Calculations on vacancy-compensated In-doped Pca2₁ HfO<sub>2</sub>, In on 6.25% of cation sites and vacancies on 1.56% of O sites ((111) film at 0% biaxial strain, one quasi-random Hf30In2O63 cell, uniform polarization reversal through the tetragonal structure) with r2SCAN+rVV10 (remark: not checked against measurements) yield a switching barrier E<sub>b</sub> of 65.6 meV per formula unit, an energy offset of the reversed-polarization state from the starting state, without dopant migration of -1.7 meV per formula unit, a half the switched polarization along c of 50.1 μC/cm2 and a P<sub>s</sub> along the film normal of 29.2 μC/cm2.
Calculations on polar orthorhombic (Pca21) Hf0.5Zr0.5O2 with Ba on 3.12% of the cation sites and compensating vacancies on 1.56% of the O sites ((001) film at 0% biaxial strain, one quasi-random Zr16Hf15BaO63 cell, uniform polarization reversal with oxygen crossing the cation planes, through Pbcm) with r2SCAN+rVV10 (remark: not checked against measurements) yield a switching barrier E<sub>b</sub> of 145.6 meV per formula unit, an energy offset of the reversed-polarization state from the starting state, without dopant migration of 0.8 meV per formula unit and a half the switched polarization along c of 64.0 μC/cm2.
With PBEsol, we obtain for polar orthorhombic (Pca21) HfO2 with Al on 6.25% of the cation sites, Gd on 6.25% of the cation sites and compensating vacancies on 3.12% of the O sites (stress-free, one quasi-random Hf28Al2Gd2O62 cell, uniform polarization reversal with oxygen crossing the cation planes, through Pbcm) (remark: not checked against measurements; the polar phase is strongly distorted) a switching barrier E<sub>b</sub> of 158.2 meV per formula unit, an energy offset of the reversed-polarization state from the starting state, without dopant migration of 22.8 meV per formula unit and a half the switched polarization along c of 84.2 μC/cm2.
Calculations on polar orthorhombic (Pca21) Hf<sub>0.5</sub>Zr<sub>0.5</sub>O<sub>2</sub> with Y on 12.5% of the cation sites and F on 6.25% of the anion sites (stress-free, one quasi-random Hf14Zr14Y4O60F4 cell, uniform polarization reversal through the tetragonal structure) with PBEsol (remark: not checked against measurements; the tetragonal structure is distorted) yield a switching barrier E<sub>b</sub> of 41.3 meV per formula unit, an energy offset of the reversed-polarization state from the starting state, without dopant migration of 2.2 meV per formula unit and a half the switched polarization along c of 47.4 μC/cm2.
Calculations on polar orthorhombic (Pca21) HfO2 with Sr on 3.12% of the cation sites and Ta on 6.25% of the cation sites (stress-free, one quasi-random Hf29Ta2SrO64 cell, uniform polarization reversal with the polar and spacer layers swapping roles) with r2SCAN (remark: not checked against measurements; another path to the same state is lower) yield a switching barrier E<sub>b</sub> of 51.4 meV per formula unit.
With PBEsol, we obtain for wurtzite ZnO alloyed with Ca at 8.33% of the cation sites ((0001) film at 0% biaxial strain, one quasi-random Zn44Ca4O48 cell, uniform polarization reversal through the layered hexagonal structure) (remark: not checked against measurements) a switching barrier E<sub>b</sub> of 217.2 meV per formula unit, an energy offset of the reversed-polarization state from the starting state, without dopant migration of 0.0 meV per formula unit and a half the switched polarization along c of 81.4 μC/cm2.
Calculations on vacancy-compensated Sr-doped Pca2₁ HfO<sub>2</sub>, Sr on 6.25% of cation sites and vacancies on 3.12% of O sites ((111) film at +2% biaxial strain, one quasi-random Hf30Sr2O62 cell, uniform polarization reversal with the polar and spacer layers swapping roles) with r2SCAN+rVV10 (remark: not checked against measurements; the polar phase is strongly distorted) yield a switching barrier E<sub>b</sub> of 50.6 meV per formula unit, an energy offset of the reversed-polarization state from the starting state, without dopant migration of 36.7 meV per formula unit, a half the switched polarization along c of 32.1 μC/cm2 and a P<sub>s</sub> along the film normal of 18.0 μC/cm2.
With r2SCAN, we obtain for wurtzite ZnO alloyed with Na and Sc at 8.33% and 8.33% of the cation sites, respectively (stress-free, one quasi-random Zn40Na4Sc4O48 cell, uniform polarization reversal through the layered hexagonal structure) (remark: not checked against measurements) a switching barrier E<sub>b</sub> of 59.8 meV per formula unit, an energy offset of the reversed-polarization state from the starting state, without dopant migration of 9.9 meV per formula unit and a half the switched polarization along c of 75.9 μC/cm2.